[GGA-PBEsol] rhombohedral Pb3Ge7 in R3m, #160: density of states within about 0.2 eV of the Fermi energy = 0.154 states/eV per atom
[PBE+D3(BJ)] tetragonal LiAgO in P4/mmm, #123, 2.5 GPa (remark: doubtful): density of states within about 0.2 eV of the Fermi energy = 0.087 states/eV per atom
[vdW-DF-cx] tetragonal LiTlOS in P4/nmm, #129, lattice parameters set to LaLiOS values (remark: doubtful): density of states within about 0.2 eV of the Fermi energy = 0.158 states/eV per atom
[LDA] rock-salt VC in Fm-3m: density of states within about 0.2 eV of the Fermi energy = 0.534 states/eV per atom, mean carrier speed at the Fermi energy = 4.878 10⁵ m/s
[GGA-PBE] rhombohedral TaTiN2 in R-3m, #166: density of states within about 0.2 eV of the Fermi energy = 0.434 states/eV per atom, mean carrier speed at the Fermi energy = 7.901 10⁵ m/s, G_VRH = 162.2 GPa, Hill Young's modulus EH = 411.8 GPa, elastic stiffness constant C11 = 500.0 GPa, elastic stiffness constant C12 = 164.0 GPa
[PW91] orthorhombic NiPtGeSi in Pmn21, #31: density of states within about 0.2 eV of the Fermi energy = 0.311 states/eV per atom
[LDA] orthorhombic NiPt2Co in Cmmm, #65, under biaxial strain of +2% in the (010) plane, other dimensions fixed: density of states within about 0.2 eV of the Fermi energy = 1.416 states/eV per atom, mean carrier speed at the Fermi energy = 2.751 10⁵ m/s, spin polarisation in the vicinity of the Fermi level = -56.34 %, maximum local spin moment = 1.830 μB
[LDA] monoclinic Al8YCs in C2/m, #12: density of states within about 0.2 eV of the Fermi energy = 0.258 states/eV per atom
[LAK] tetragonal Pd2Pt in I4/mmm, #139, uniaxial strain ε = +2% along [100]: density of states within about 0.2 eV of the Fermi energy = 1.875 states/eV per atom
[revPBE] tetragonal AlAg2Pt2As in P4mm, #99: density of states within about 0.2 eV of the Fermi energy = 0.542 states/eV per atom
[GGA-PBE] hexagonal NbWP2Br2 in P-6m2, #187: density of states within about 0.2 eV of the Fermi energy = 0.711 states/eV per atom
[GGA-PBE] hexagonal close-packed Pt: density of states within about 0.2 eV of the Fermi energy = 1.917 states/eV per atom, mean carrier speed at the Fermi energy = 3.689 10⁵ m/s
[GGA-PBEsol] orthorhombic ordered Cu3Sn0.5Ge0.5 in Pmm2, #25: density of states within about 0.2 eV of the Fermi energy = 0.257 states/eV per atom
[GGA-PBE] orthorhombic NiCoMo2 in Pmmm, #47: density of states within about 0.2 eV of the Fermi energy = 0.830 states/eV per atom, mean carrier speed at the Fermi energy = 3.298 10⁵ m/s
[GGA-PBE] cubic Co4WAl in F-43m, #216: density of states within about 0.2 eV of the Fermi energy = 1.322 states/eV per atom, spin polarisation in the vicinity of the Fermi level = -12.34 %, maximum local spin moment = 0.325 μB
[LDA] NaCuH2O2 in P-4m2 (remark: doubtful): density of states within about 0.2 eV of the Fermi energy = 0.091 states/eV per atom
[optB88-vdW] tetragonal Ni2LuB2C in I4/mmm, #139, under biaxial strain of +3.6% in the (110) plane, other dimensions fixed: density of states within about 0.2 eV of the Fermi energy = 0.518 states/eV per atom, ΔE vs. the undeformed cell = 36.84 meV atom⁻¹, average in-plane stress (tensile positive) = 14.24 GPa
[AM05] ZrNbN2 in P4/mmm, +1.2% biaxial strain in the (001) plane: density of states within about 0.2 eV of the Fermi energy = 0.464 states/eV per atom
[GGA-PBEsol] trigonal TiBaCs2S4 in P-3m1, #164: density of states within about 0.2 eV of the Fermi energy = 0.887 states/eV per atom, spin polarisation in the vicinity of the Fermi level = 45.90 %, maximum local spin moment = 0.553 μB
[GGA-PBEsol] orthorhombic GePb3C3Sn in Pmm2, #25: density of states within about 0.2 eV of the Fermi energy = 0.186 states/eV per atom
[GGA-PBE] orthorhombic ordered Ba0.5Sr0.5Ga2 in Pmmm, #47: density of states within about 0.2 eV of the Fermi energy = 0.484 states/eV per atom, G_VRH = 27.82 GPa, Hill Young's modulus EH = 67.34 GPa
[GGA-PBE] trigonal NbTaHfC3 in P3m1, #156, uniaxial strain ε = -3% along [0001]: density of states within about 0.2 eV of the Fermi energy = 0.264 states/eV per atom, ΔE vs. the undeformed cell = 15.43 meV atom⁻¹, tension-positive uniaxial stress = -13.65 GPa
[vdW-DF-C09] tetragonal ZrMoN2 in P4/mmm, #123: density of states within about 0.2 eV of the Fermi energy = 0.663 states/eV per atom, mean carrier speed at the Fermi energy = 5.006 10⁵ m/s
[r²SCAN] tetragonal FeCuK2H6 in P4/mmm, #123: density of states within about 0.2 eV of the Fermi energy = 0.313 states/eV per atom, spin polarisation in the vicinity of the Fermi level = -68.99 %, maximum local spin moment = 2.080 μB